Simulation summary

InCd₃Ir₂Sr₄ (space group #8) | HSE | density of states N(E) averaged over approximately E_F ± 0.4 eV 0.492 states/eV per atom | Sr₂IrCd₂–Sr₂IrIn₂ mixing energy (C2/m endmembers as reference) -4.628 meV atom⁻¹
AlZnAuSc (space group #216), (110) face, 9.1 Å thick layer | optB88-vdW | density of states N(E) averaged over approximately E_F ± 0.2 eV 0.475 states/eV per atom
Al₃CuY₃Ge₂ (space group #189), (10-10) face, 18.1 Å thick layer | r2SCAN-L (remark: doubtful: it includes the strain energy of another functional's geometry) | surface energy γ 1.07 J m-2
Rb3AuSn4 (space group Pmmn), (100) surface, 10.6 Å film | HSE | IP 3.15 eV
Al₂GaInO₆ (space group #148) | HSE | calculated largest spacing between adjacent energy levels near the Fermi level 5.018 eV | calculated ε(lowest unoccupied) − ε(highest occupied) 5.018 eV
Al₆NiCo (space group #160) | EAM (force field) | lowest Γ-point phonon frequency excluding acoustic modes (imaginary reported as negative) 46.85 cm-1
Nb₂Ta₂Ti (space group #12), (100) face, 20.0 Å thick layer | r²SCAN | surface energy γ 2.83 J m-2
VZrSi₂O₇ (space group #5), Hᵢ×, relative to the pure elements, supercell of 33 atoms | SCAN+rVV10 (remark: doubtful: it includes the strain energy of another functional's geometry) | E_form 1.43 eV
Y₄SeS₂ (space group #166), (10-11) face, 10.0 Å thick layer | HSE | calculated bandgap 0.00 eV
Ga₄Pd₂RhBa (space group #166), (11-20) face, 10.6 Å thick layer | HSE | workfunction 3.79 eV
CsGaSe2 (space group C2/c), Bi substituting for Se, 1 in 16 | SOGGA11 (remark: doubtful: it includes the strain energy of another functional's geometry) | substitution energy E_sub 2.77 eV
NiPd₂Co₂ (space group #160) | HSE12s | calculated bandgap 0.00 eV